Compound  Symmetry  Case  Theory  Remark  Result
Au1 Cu2 La1  R3m, No. 160  -  MACE-MPA-0 (machine-learned potential)  -  enthalpy of formation -0.37 eV/atom
Mg1 O8 Sc4 Zn1  R3m, No. 160  -  DD-PBE0  -  calculated maximum gap around the Fermi energy 6.518 eV; calculated energy gap between occupied and unoccupied states 6.518 eV
NiAs-type IrSb(11-20) surface  -  thickness t = 6.0 Å  r²SCAN  -  density of electronic states g(E) within roughly 0.2 eV on either side of the Fermi level 0.776 states/eV per atom
Si6 Ta5 V5  Amm2, No. 38  neutral missing Ta atom (Va_Ta) (next to 5 Si, 6 Ta and 4 V), 32-atom supercell  HSE06  -  density of electronic states g(E) within roughly 0.4 eV on either side of the Fermi level 0.436 states/eV per atom
Al1 Au4 In3 Ti4  Imm2, No. 44  -  HSE06  -  V/N 17.9 Å3/atom
K2NaCoN6O12  Fm-3  -  HSE06  -  calculated maximum gap around the Fermi energy 4.434 eV; calculated energy gap between occupied and unoccupied states 4.434 eV
osmium tetrabromide  Cmmm, No. 65  substitutional Sb impurity at the Os site (Sb_Os), 1 in every 6 substituted  LDA  doubtful: it includes the strain energy of another functional's geometry  substitutional energy -1.77 eV
Ga5AlN4P2  P3  neutral N vacancy (next to 1 Al and 3 Ga), 36-atom cell, from the pure elements  LDA  doubtful: it includes the strain energy of another functional's geometry  defect formation energy 3.47 eV
Al5 Ni2 Pt2 Ru1  P4mm, No. 99  substitutional Sn impurity at the Al site (Sn_Al) (site 2 of 5), Sn doping level: 20%  SCAN  -  density of electronic states g(E) within roughly 0.4 eV on either side of the Fermi level 0.382 states/eV per atom
NdSF  P4/nmm  (100) surface, 3.9 Å film  HSE12  -  ionisation energy 7.36 eV
Ag1 Al7 Pt5 Ru2  Cm, No. 8  neutral missing Pt atom (V_Pt) (site 5 of 5), 45-atom supercell  r2SCAN+SOC  -  density of electronic states g(E) within roughly 0.4 eV on either side of the Fermi level 0.448 states/eV per atom
Al1 C2 S1 Ti4(11-20) surface  P-6m2, No. 187  thickness t = 7.8 Å  LDA  -  density of electronic states g(E) within roughly 0.2 eV on either side of the Fermi level 0.605 states/eV per atom